Calculated properties

formula	symmetry	system	functional	remark	result
V_Al near the interfaces of SiO2 on polar-terminated Al0.25Ga0.75N	-	d = 3.9 Å from interface 2 into Al0.25Ga0.75N, (000-1) N-face of Al0.25Ga0.75N abutting SiO2, NN: 4 N	TASK	one site in one model; not converged with the cell's size; the same calculation in HSE06 missed its lab check	effective correlation energy U (negative for negative-U behavior), charge state -1 -0.11 eV
bare tetragonal SrTiO3(001), SrO-ended	-	ordered monolayer of the thiol C8H18S (R-SH → RS* + H*, R = octyl, H* on a surface anion), 3.3 × 10¹⁴ molecules/cm², 1 per cell	BEEF-vdW on rev-vdW-DF2 geometries	this kind of calculation missed its lab check; such changes were mostly too negative	work function change upon coating (vacuum level shift, no band bending) 2.53 eV
MgZnO2 (space group 26, Pmc2₁) with an Zr concentration of 6.6×10²⁰ cm⁻³ on Mg sites (3.12% of them)	-	long-range-ordered alloy, regularly spaced neutral dopants, constrained to the pristine r2SCAN cell, no SO coupling	LAK on r2SCAN geometries	not checked against measurements	band centre of the lowest Zr d band within the conduction band, measured from the valence band maximum 4.74 eV; E_min(Zr d, CB) − E_VBM 4.67 eV; E_top − E_VBM of the lowest Zr d resonance in the conduction band 4.82 eV; filling of the lowest Zr d level in the conduction band 0.0 %; percentage of the lowest Zr d level in the conduction band residing on Zr 65 %
polar orthorhombic (Pca21) ZrO2 with Ca on 6.25% of the cation sites and compensating vacancies on 3.12% of the O sites	-	(001) film at 0% biaxial strain, one quasi-random Zr30Ca2O62 cell, lowest unconstrained path found for polarization reversal in 32 formula units	HSE06 on r2SCAN+rVV10 geometries	not checked against measurements; the polar phase is strongly distorted	energy barrier for polarization reversal 59.0 meV per formula unit
bare hexagonal La2O3(0001)	-	F atom (in C4F3; bonded to C; F-C 1.33 Å) of reacted hexafluorobutadiene (split into 3 × F (on La) and C4F3 (on La and O)), coverage 0.83 per nm²	r2SCAN on r2SCAN+rVV10 geometries	other products may be lower	F Bader charge (ground state) -0.65 e
a-HfAl2O5	-	reaction Hf-O + NH3 → Hf-NH2 + H-O of one molecule with one Hf-O bond, single site chosen for a low-energy product: bond length 1.96 Å, Hf under attack with 6 O neighbors, departing O with 2 Hf neighbors and a bond angle of 139°	r2SCAN on r2SCAN+rVV10 geometries	the same calculation in r2SCAN+rVV10 missed its lab check on reaction energies; a learned potential made the glass; other bonds change too; the search is unsure in glasses with a metal	net reaction energy E_rxn (reference: molecule in vacuum and empty glass matrix, negative values favorable) -0.20 eV
4H-SiC	P63mc	F on C's site next to Ge on Si's site, in its lowest form at each charge	DFT (r2SCAN)	not checked against measurements	lowest diagonal component of the elastic dipole tensor in its principal axes, for charge state +3 and a Fermi level at the valence band edge (positive if it swells the crystal) 0.8 eV; second-largest principal value of the elastic dipole tensor Pij at q = +3 with the Fermi level at the valence band edge (positive sign for expansion) 15.1 eV; largest principal elastic dipole component, q = +3, Fermi level referenced to and set at the VBM (positive sign for lattice dilation) 17.2 eV
SiMe3(NMe2) adsorbed on AlN(10-10), with one F on each top Al and one H on each top N	-	associative (non-dissociative) adsorption at 1.08 nm⁻²	r2SCAN+rVV10	-	net atoms-in-molecules (Bader) charge on the adsorbate 0.04 e; shift in the local vacuum level above the surface upon adsorption -0.29 eV
ruthenium monosilicide	Pm-3m	shear plane (112), shear direction [11-1], remaining stresses zero	DFT (r2SCAN)	-	strain perpendicular to the slip plane at a shear strain of 1.4% 0.4 %; strain perpendicular to the slip plane at a shear strain of 3.5% 0.9 %; strain perpendicular to the slip plane at a shear strain of 7% 2.0 %; strain perpendicular to the slip plane at a shear strain of 10.5% 3.3 %
monoclinic hafnium(IV) oxide	-	lanthanum–niobium defect pair (La(Hf)–Nb(Hf)), charge +2, spin 1, about C1 symmetry, nucleus: O with 3 Hf at 2.13 to 2.16 Å, 1 O at 2.36 Å and 1 La at 2.37 Å, 2.36 Å from the atom with the most spin	hybrid DFT (HSE06)	-	isotropic hyperfine interaction with the oxygen-17 nucleus -3.66 MHz; ¹⁷O dipolar hyperfine coupling T (A∥ = a_iso + 2T) -5.34 MHz; integrated spin magnetization in the atom's Voronoi volume 0.058 electrons; s-orbital spin population in the atom's PAW sphere 0.001 electrons; p contribution to the site's PAW-sphere spin magnetisation 0.053 electrons
ruthenium diffusing along a symmetric Σ3 (111)[1-10] tilt boundary in FCC iridium	-	-	RPBE	the same calculation in r2SCAN missed its lab check; not relaxed in its magnetic state	change in diffusion activation energy from bulk to boundary (direction of lowest activation energy) -0.72 eV; activation enthalpy of s·δ·Dgb relative to volume diffusion, lowest-energy direction -0.75 eV
Si0.5Ge0.5(100), with OH on each dimer's Si and H on its Ge, on alternate sides of the row	-	band of the Si-O stretch of OH bonded to Si (2 modes per cell) at the reacting site after the step O-H* + MoO2Cl2 → O-MoO2Cl* + HCl, in-plane cell area of 1.2 nm²	r2SCAN+rVV10	one random arrangement of the alloy; the product may have lower forms	lowest harmonic frequency in the band 829 cm^-1; maximum harmonic wavenumber among the band's modes 833 cm^-1
orthorhombic (Pca2_1) ZrO2(001) ferroelectric capacitor with Mo(110) electrodes at zero bias	-	8 cation planes thick, bcc Mo strained to fit the film, abrupt single-domain model, polarization counted from cubic fluorite, with 1/2 F added for each outermost cation at its top interface, polarized away from the top interface	PBEsol with a finer k-mesh on r2SCAN+rVV10 geometries	the same calculation in HSE06 missed its lab check	electron Schottky barrier height with polarization pointing away from the interface 1.21 eV; electron barrier Φe at the interface with positive bound polarization charge 1.21 eV; p-type SBH (polarization away from the interface) 2.64 eV; Φp (P pointing toward the interface) 2.65 eV
OH-terminated α-cristobalite SiO2(101) with 4.9 OH nm⁻² as single silanols	-	reaction O-Si(SiCl3)(OH)2* + H2O → O-Si(OH)3* + SiHCl3 (co-reactant's ligand exchange; following O-H* + Si2Cl6 → O-Si(SiCl3)Cl2* + HCl and then O-Si(SiCl3)Cl2* + H2O → O-Si(SiCl3)Cl(OH)* + HCl and then O-Si(SiCl3)Cl(OH)* + H2O → O-Si(SiCl3)(OH)2* + HCl; the grafted Si is bonded to one O of the surface; SiCl3 = trichlorosilyl), in-plane supercell area of 1.63 nm²	HSE06-D3(BJ)//r2SCAN+rVV10	r2SCAN+rVV10 missed its lab check on barriers; a higher saddle may lie on the way	forward barrier from the adsorbed state 1.14 eV; barrier height measured from the separated reactants 0.38 eV; E(TS) − E(adsorbed products) 1.81 eV
the reaction Si2H6* + Cl* → SiH3SiH2* + HCl* on Si-terminated tetragonal WSi2(112) precovered with 8.0 Cl per nm²	-	1.24 nm² cell	RPBE//rev-vdW-DF2	the layer has a lower arrangement that the search missed; the barrier may be too high, as the path starts above the reactants' lowest state; the surface itself rearranges; the layer rearranges into a higher form than its reference, and a lower one may exist; may include a further rebuilding of the surface	transition-state destabilization relative to the clean surface, both energies referenced to the gas (positive = less stable) 2.55 eV
alpha-quartz germanium(IV) oxide	-	hydrogen interstitial defect, spin-polarized, total moment 0 μB at charge state +1 and 1 μB at charge state 0	r2SCAN + one-dimensional multiphonon theory with HSE06 coupling	one charge is never the lowest (negative U); from an extrapolated curve; other routes probably dominate; such values missed their lab check badly, and real capture can be far faster	direct multiphonon-emission cross section for conduction-band electron capture at 300 K, q = +1 8.3e-20 cm²
amorphous indium gallium zinc oxide with an atomic ratio of In:Ga:Zn = 3:1:1	-	O atom (bonded to 3 In and 1 Zn; 3.15 Å from the defect) at an O vacancy holding one H (charge +1; as H on metal; the missing O was bonded to 2 In and 2 Zn; nearest metals Zn at 1.7 Å, Zn at 1.8 Å, In at 2.5 Å, In at 2.7 Å and Zn at 3.6 Å)	DFT (r2SCAN)	not checked against measurements; a learned potential made the glass; without the cell's charged background, about 0.2 eV higher per unit of positive charge; with the core hole its sign may differ	initial-state contribution to the O 1s binding energy shift from the average over O atoms in the defect-free film -0.01 eV; initial-state ΔBE(O 1s) vs. the same atom without the defect 0.10 eV
amorphous Ga-Zn-O with Ga:Zn = 1:1	-	Ga atom (bonded to 5 O; to 4 O without the defect; 2.39 Å from the defect) at an O vacancy (charge +2; the missing O was bonded to 1 Ga and 2 Zn; nearest metals Zn at 1.9 Å, Ga at 2.4 Å, Zn at 2.4 Å, Ga at 2.7 Å and Zn at 2.8 Å)	DFT (r2SCAN)	such values missed their lab check; a learned potential made the glass	⁷¹Ga quadrupolar coupling constant C_Q -24.0 MHz; asymmetry parameter η of the electric field gradient tensor 0.50
the reaction SiH3CH3* → CH3* + SiH3* on Ni/Si-terminated NiSi(111) precovered with 1.9 acac per nm²	-	1.54 nm² cell, acac: acetylacetonate	harmonic transition-state theory on RPBE//rev-vdW-DF2	only an estimate, as no saddle converged; the reactant is unbound in this method, so this means little	log₁₀ of the forward rate constant kf (s⁻¹) at 200 °C -6.8; log₁₀ of the forward rate constant kf (s⁻¹) at 300 °C -3.7; log₁₀ of the forward rate constant kf (s⁻¹) at 400 °C -1.6
Cu diffusion along the coincidence interface of Rh(111) with O-terminated α-quartz SiO2(0001)	-	13:4 heterointerface supercell, azimuthal angle 13.9°, misfit strain of -1.5% and -1.5% accommodated in SiO2	RPBE	the same calculation in r2SCAN missed its lab check; an idealized interface	Arrhenius activation energy for diffusion along [-101], including any point-defect formation term 1.54 eV; Arrhenius activation energy for diffusion along [1-21], including any point-defect formation term 1.54 eV; change in diffusion activation energy from bulk to boundary (direction of lowest activation energy) -1.67 eV; activation enthalpy of s·δ·Dgb relative to volume diffusion, lowest-energy direction -2.30 eV
gas-phase ligand exchange Mo((CH3)3CN)2(N(CH3)2)2 + SiH(CH3)3 → MoH((CH3)3CN)2(N(CH3)2) + Si(CH3)3(N(CH3)2)	-	-	transition-state theory with Eckart tunneling on ωB97M-V//ωB97X-D3(BJ)	not checked against measurements	log10 rate constant (cm3 molecule-1 s-1, 100 °C, high-P limit) -27.0; log10 rate constant (cm3 molecule-1 s-1, 200 °C, high-P limit) -25.0; log10 rate constant (cm3 molecule-1 s-1, 300 °C, high-P limit) -23.6; log10 rate constant (cm3 molecule-1 s-1, 400 °C, high-P limit) -22.6
wurtzite Al0.67Sc0.33N(0001) capacitor with short-circuited Mo(110) electrodes	-	8 cation planes thick, ordered alloy with zigzag chains of the rarer cation, bcc Mo strained to fit the film, abrupt single-domain model, polarized from bottom to top, with one N vacancy in the layer of cation plane 5 from the bottom, one per 83 Å², neutral cell, planes counted from the interface that the polarization points away from	r2SCAN+rVV10	not checked against measurements	defect-induced band shift in cation layer 7 with respect to the Fermi level -0.19 eV; defect-induced band shift in cation layer 8 with respect to the Fermi level -0.06 eV
Pd2Si	P-62m	Ir migration by the interstitial mechanism	DFT (r2SCAN)	-	Bader charge of Ir in the lowest-energy configuration -1.47 e; magnetic moment of Ir in the lowest-energy state 0 μB; defect-induced volume change upon relaxation, lowest-energy state 18.3 Å^3; shortest Ir-Si distance in the lowest-energy state 2.32 Å; shortest Ir-Pd distance in the lowest-energy state 2.75 Å
Pca2₁ Hf0.5Zr0.5O2	-	-1% biaxially strained (011) film, disorder represented by a single Hf16Zr16O64 SQS, concerted polarization flip along the tetragonal pathway	r2SCAN+rVV10	this method missed its lab check; real films switch at far lower fields	intrinsic coercive field for forward switching, from the steepest slope of the energy path 14.4 MV/cm; backward intrinsic coercive field (maximum-slope estimate from the switching path) 14.7 MV/cm